[transition-state theory on optB88-vdW//r²SCAN+rVV10 (no better than guessing on published processes)] clean (0001) surface of ruthenium in comparison with amorphous Ta2O5 bearing 4.7 OH per square nanometer, initial uptake of tricarbonyl(trimethylenemethane)ruthenium after the inhibitor trimethoxy(propyl)silane (100 Pa; a full layer wherever it stays), precursor at 10 Pa (remark: r2SCAN+rVV10 missed its lab check on sticking probabilities; first steps on ideal surfaces, not a film's selectivity; one patch of a glass that a learned potential made; the slab has a lower form; this approach missed its lab check on selectivity; uptake on Ru(0001) may be too high; uptake on Ta2O5 may be too high): log10 of the uptake rate ratio of Ru(0001) to Ta2O5 at 150 °C = 4.0